{"compound": "corundum (alumina)", "system": "Sb_Al, q = +2, defect density 1×10²⁰ cm⁻³, without phonon-carrier scattering, orientational average", "method": "r²SCAN + T-matrix and Boltzmann transport", "remark": "this method missed its lab check on dopants that give free carriers; the defect's scattering is probably a little low", "κ_lat at 300 K with the defect modeled as a pure force-constant perturbation [W/mK]": 35.7}
{"compound": "monoclinic hafnium oxide", "space_group": "P2₁/c", "system": "C_O, 3-fold O site, q = +4, relaxed to an off-site C_i–V_O-like geometry, no phonon–carrier scattering, defect density 1e20 cm⁻³, isotropic average", "method": "r²SCAN + T-matrix and Boltzmann transport", "remark": "this method missed its lab check on dopants that give free carriers; the defect's scattering is probably a little low; the host's anharmonic force constants fit less well than usual", "phonon thermal conductivity at 300 K with mean free paths limited to 20 nm by boundary scattering [W/mK]": 4.15, "phonon thermal conductivity at 300 K with mean free paths limited to 100 nm by boundary scattering [W/mK]": 5.87, "phonon thermal conductivity at 300 K with mean free paths limited to 1000 nm by boundary scattering [W/mK]": 7.94}
{"compound": "B1 magnesium oxide", "system": "C_Mg, 1 × 10²⁰ defects per cm³ in the -2 charge state, 2 unpaired spins each, carbon displaced to an interstitial-like position next to its vacated site, excluding scattering by free carriers", "method": "HSE06 (partly with r²SCAN force constants) + T-matrix and Boltzmann transport", "remark": "the same calculation in r2SCAN missed its lab check on dopants that give free carriers; the defect's scattering is probably a little low; leaves out scattering by the defect's spin or reorientation", "phonon thermal conductivity at 300 K with mean free paths limited to 20 nm by boundary scattering [W/mK]": 14.0, "phonon thermal conductivity at 300 K with mean free paths limited to 100 nm by boundary scattering [W/mK]": 20.0, "phonon thermal conductivity at 300 K with mean free paths limited to 1000 nm by boundary scattering [W/mK]": 25.7}
{"compound": "zinc blende aluminum phosphide", "system": "Siᵢ, q = +2, no scattering by free electrons or holes", "method": "HSE06 (partly with r²SCAN force constants) + T-matrix and Boltzmann transport", "remark": "the same calculation in r2SCAN missed its lab check on dopants that give free carriers; the defect's scattering is probably a little low; rough, as an atom is too loosely held to be harmonic", "lattice thermal conductivity κ_L (300 K, 1e17 defects/cm³) [W/mK]": 104, "lattice thermal conductivity κ_L (300 K, 1e18 defects/cm³) [W/mK]": 101, "phonon thermal conductivity at 300 K and a defect density of 1 × 10¹⁹ cm⁻³ [W/mK]": 83.1, "lattice contribution to the thermal conductivity at 300 K with 1 × 10²⁰ defects per cm³ [W/mK]": 38.8, "phonon heat conductivity for 1 × 10²¹ defects per cubic centimeter at 300 K [W/mK]": 11.0}
{"compound": "wurtzite beryllium oxide", "space_group": "P6₃mc", "system": "F_O, q = +1, defect density 1×10²⁰ cm⁻³, without phonon-carrier scattering, orientational average", "method": "HSE06 (partly with r²SCAN force constants) + T-matrix and Boltzmann transport", "remark": "the same calculation in r2SCAN missed its lab check on dopants that give free carriers; the defect's scattering is probably a little low", "κ_lat at 300 K with the defect modeled as a pure force-constant perturbation [W/mK]": 261}
{"compound": "BN", "space_group": "F-43m", "method": "r²SCAN + Boltzmann transport (3- and 4-phonon scattering)", "remark": "only informally compared with measurements", "κ_ph at 300 K for monoisotopic material [W/mK]": 1830}
{"compound": "β-silicon nitride", "system": "Nb_Si, q = +1, defect density 1×10²⁰ cm⁻³, without phonon-carrier scattering, orientational average", "method": "HSE06 (partly with r²SCAN force constants) + T-matrix and Boltzmann transport", "remark": "the same calculation in r2SCAN missed its lab check on dopants that give free carriers; the defect's scattering is probably a little low; may not be converged in the phonon mesh; this method makes the pure crystal's conductivity far too high", "κ_lat at 300 K with the defect modeled as a pure force-constant perturbation [W/mK]": 116}
{"compound": "3C-silicon carbide", "space_group": "F4̄3m", "system": "Ga_C, q = +2, S = 3/2, without phonon–carrier scattering, n_def = 1×10²⁰ cm⁻³", "method": "r²SCAN + T-matrix and Boltzmann transport", "remark": "this method missed its lab check on dopants that give free carriers; leaves out scattering by the defect's spin or reorientation; may not be converged in the phonon mesh", "lattice thermal conductivity at 300 K with defect scattering from the mass difference only [W/mK]": 244}
{"compound": "wurtzite gallium nitride", "system": "P_Ga, q = +2, defect density 1×10²⁰ cm⁻³, without phonon-carrier scattering, orientational average", "method": "r²SCAN + T-matrix and Boltzmann transport", "remark": "this method missed its lab check on dopants that give free carriers; the defect's scattering is probably a little low", "κ_lat at 300 K with the defect modeled as a pure force-constant perturbation [W/mK]": 161}
{"compound": "gallium antimonide-I", "system": "Si_Sb, q = -1, no scattering by free electrons or holes", "method": "HSE06 (partly with r²SCAN force constants) + T-matrix and Boltzmann transport", "remark": "the same calculation in r2SCAN missed its lab check on dopants that give free carriers; the defect's scattering is probably a little low", "lattice thermal conductivity κ_L (300 K, 1e17 defects/cm³) [W/mK]": 40.8, "lattice thermal conductivity κ_L (300 K, 1e18 defects/cm³) [W/mK]": 40.6, "phonon thermal conductivity at 300 K and a defect density of 1 × 10¹⁹ cm⁻³ [W/mK]": 39.1, "lattice contribution to the thermal conductivity at 300 K with 1 × 10²⁰ defects per cm³ [W/mK]": 29.8, "phonon heat conductivity for 1 × 10²¹ defects per cubic centimeter at 300 K [W/mK]": 12.9}
{"compound": "indium gallium zinc oxide", "space_group": "R3m", "system": "Sc_In, ordered structure, neutral defects, concentration 1 × 10²⁰ cm⁻³, directionally averaged", "method": "HSE06 (partly with r²SCAN force constants) + T-matrix and Boltzmann transport", "remark": "the same calculation in r2SCAN missed its lab check; the real, disordered material conducts heat much less well", "phonon thermal conductivity at 300 K with mean free paths limited to 20 nm by boundary scattering [W/mK]": 5.64, "phonon thermal conductivity at 300 K with mean free paths limited to 100 nm by boundary scattering [W/mK]": 10.1, "phonon thermal conductivity at 300 K with mean free paths limited to 1000 nm by boundary scattering [W/mK]": 17.1}
{"compound": "zinc blende gallium phosphide", "space_group": "F4̄3m", "system": "Cu_Ga, q = -2, defect density 1×10²⁰ cm⁻³, without phonon-carrier scattering", "method": "PBEsol (partly with r²SCAN force constants) + T-matrix and Boltzmann transport", "remark": "the same calculation in r2SCAN missed its lab check on dopants that give free carriers; the defect's scattering is probably a little low; the change in the bonds probably reaches beyond the atoms calculated", "phonon thermal conductivity at 300 K with mean free paths limited to 20 nm by boundary scattering [W/mK]": 7.43, "phonon thermal conductivity at 300 K with mean free paths limited to 100 nm by boundary scattering [W/mK]": 18.9, "phonon thermal conductivity at 300 K with mean free paths limited to 1000 nm by boundary scattering [W/mK]": 45.4}
{"compound": "cubic boron arsenide", "system": "Mg_B, q = -1, no scattering by free electrons or holes", "method": "HSE06 (partly with r²SCAN force constants) + T-matrix and Boltzmann transport", "remark": "the same calculation in r2SCAN missed its lab check on dopants that give free carriers", "lattice thermal conductivity κ_L (300 K, 1e17 defects/cm³) [W/mK]": 1570, "lattice thermal conductivity κ_L (300 K, 1e18 defects/cm³) [W/mK]": 1250, "phonon thermal conductivity at 300 K and a defect density of 1 × 10¹⁹ cm⁻³ [W/mK]": 500, "lattice contribution to the thermal conductivity at 300 K with 1 × 10²⁰ defects per cm³ [W/mK]": 135, "phonon heat conductivity for 1 × 10²¹ defects per cubic centimeter at 300 K [W/mK]": 46.0}
{"compound": "wurtzite AlN", "space_group": "P63mc", "system": "Si on N's site, charge -1, no free-carrier scattering, 1e20 defects/cm³", "method": "PBEsol (partly with r²SCAN force constants) + T-matrix and Boltzmann transport", "remark": "the same calculation in r2SCAN missed its lab check on dopants that give free carriers; the defect's scattering is probably a little low; the change in the bonds probably reaches beyond the atoms calculated", "phonon thermal conductivity normal to the c-axis at 300 K [W/mK]": 124, "κ_ph(300 K) along c [W/mK]": 123}
{"compound": "carbon", "space_group": "Fd3̄m", "system": "Crᵢ, charge state q = 0", "method": "PBEsol (partly with r²SCAN force constants) + T-matrix and Boltzmann transport", "remark": "the same calculation in r2SCAN missed its lab check; from a small supercell, whose images affect the defect strongly; rough, as a distortion around the defect is nearly unstable", "lattice thermal conductivity κ_L (300 K, 1e17 defects/cm³) [W/mK]": 2270, "lattice thermal conductivity κ_L (300 K, 1e18 defects/cm³) [W/mK]": 2000, "phonon thermal conductivity at 300 K and a defect density of 1 × 10¹⁹ cm⁻³ [W/mK]": 1040, "lattice contribution to the thermal conductivity at 300 K with 1 × 10²⁰ defects per cm³ [W/mK]": 251}
{"compound": "wurtzite indium nitride", "space_group": "P6₃mc", "system": "indium monovacancy (V_In), q = -3, defect density 1×10²⁰ cm⁻³, without phonon-carrier scattering", "method": "r²SCAN + T-matrix and Boltzmann transport", "remark": "this method missed its lab check on dopants that give free carriers; the defect's scattering is probably a little low; a lower structure may have been missed; this charge state may not be the stable one", "phonon thermal conductivity normal to the c-axis at 300 K [W/mK]": 31.6, "κ_ph(300 K) along c [W/mK]": 34.8}
{"compound": "zinc blende boron phosphide", "space_group": "F4̄3m", "system": "Liᵢ, q = +1, defect density 1×10²⁰ cm⁻³, without phonon-carrier scattering", "method": "HSE06 (partly with r²SCAN force constants) + T-matrix and Boltzmann transport", "remark": "the same calculation in r2SCAN missed its lab check on dopants that give free carriers", "κ_lat at 300 K with defect-induced IFC changes alone (defect mass set to zero) [W/mK]": 417}
{"compound": "beta-Ga2O3", "space_group": "C2/m", "system": "Hf on Ga's site, octahedral Ga site, charge +1, no free-carrier scattering, averaged over directions", "method": "PBEsol (partly with r²SCAN force constants) + T-matrix and Boltzmann transport", "remark": "the same calculation in r2SCAN missed its lab check on dopants that give free carriers; the defect's scattering is probably a little low", "lattice thermal conductivity κ_L (300 K, 1e17 defects/cm³) [W/mK]": 17.0, "lattice thermal conductivity κ_L (300 K, 1e18 defects/cm³) [W/mK]": 16.9, "phonon thermal conductivity at 300 K and a defect density of 1 × 10¹⁹ cm⁻³ [W/mK]": 16.3, "lattice contribution to the thermal conductivity at 300 K with 1 × 10²⁰ defects per cm³ [W/mK]": 13.3, "phonon heat conductivity for 1 × 10²¹ defects per cubic centimeter at 300 K [W/mK]": 7.63}
{"compound": "zinc blende indium phosphide", "space_group": "F4̄3m", "system": "Sb_In, q = +1, S = 1/2, n_def = 1 × 10²⁰ cm⁻³, no scattering by free electrons or holes", "method": "r²SCAN + T-matrix and Boltzmann transport", "remark": "this method missed its lab check on dopants that give free carriers; the defect's scattering is probably a little low; leaves out scattering by the defect's spin or reorientation", "phonon thermal conductivity at 300 K with mean free paths limited to 20 nm by boundary scattering [W/mK]": 3.76, "phonon thermal conductivity at 300 K with mean free paths limited to 100 nm by boundary scattering [W/mK]": 7.76, "phonon thermal conductivity at 300 K with mean free paths limited to 1000 nm by boundary scattering [W/mK]": 13.1}
{"compound": "wurtzite ZnO", "space_group": "P63mc", "system": "La on Zn's site, charge +1, no free-carrier scattering, 1e20 defects/cm³, averaged over directions", "method": "HSE06 (partly with r²SCAN force constants) + T-matrix and Boltzmann transport", "remark": "the same calculation in r2SCAN missed its lab check on dopants that give free carriers; the defect's scattering is probably a little low", "phonon thermal conductivity at 300 K with mean free paths limited to 20 nm by boundary scattering [W/mK]": 8.90, "phonon thermal conductivity at 300 K with mean free paths limited to 100 nm by boundary scattering [W/mK]": 14.9, "phonon thermal conductivity at 300 K with mean free paths limited to 1000 nm by boundary scattering [W/mK]": 21.0}
{"compound": "zinc blende gallium arsenide", "space_group": "F4̄3m", "system": "Mgᵢ, q = +2, no scattering by free electrons or holes", "method": "HSE06 (partly with r²SCAN force constants) + T-matrix and Boltzmann transport", "remark": "the same calculation in r2SCAN missed its lab check on dopants that give free carriers; the defect's scattering is probably a little low", "lattice thermal conductivity κ_L (300 K, 1e17 defects/cm³) [W/mK]": 46.2, "lattice thermal conductivity κ_L (300 K, 1e18 defects/cm³) [W/mK]": 45.9, "phonon thermal conductivity at 300 K and a defect density of 1 × 10¹⁹ cm⁻³ [W/mK]": 43.6, "lattice contribution to the thermal conductivity at 300 K with 1 × 10²⁰ defects per cm³ [W/mK]": 32.2, "phonon heat conductivity for 1 × 10²¹ defects per cubic centimeter at 300 K [W/mK]": 16.6}
{"compound": "diamond cubic silicon", "space_group": "Fd3̄m", "system": "Fe_Si, charge state -1, 1 unpaired electron, free-carrier scattering neglected", "method": "HSE06 (partly with r²SCAN force constants) + T-matrix and Boltzmann transport", "remark": "the same calculation in r2SCAN missed its lab check on dopants that give free carriers; leaves out scattering by the defect's spin or reorientation; rough, as it's largely extrapolated to long waves; rough, as its electronic state depends on the k-points", "phonon heat conductivity for 1 × 10²¹ defects per cubic centimeter at 300 K [W/mK]": 11.7}
{"compound": "zinc-blende ZnSe", "system": "B on Zn's site, charge +1, no free-carrier scattering, 1e20 defects/cm³", "method": "PBEsol (partly with r²SCAN force constants) + T-matrix and Boltzmann transport", "remark": "the same calculation in r2SCAN missed its lab check on dopants that give free carriers", "lattice thermal conductivity at 300 K with defect scattering from the mass difference only [W/mK]": 16.6}
{"compound": "zinc blende aluminum arsenide", "space_group": "F4̄3m", "system": "C_Al, q = +1, defect density 1×10²⁰ cm⁻³, without phonon-carrier scattering", "method": "PBEsol (partly with r²SCAN force constants) + T-matrix and Boltzmann transport", "remark": "the same calculation in r2SCAN missed its lab check on dopants that give free carriers", "lattice thermal conductivity at 300 K with defect scattering from the mass difference only [W/mK]": 66.6}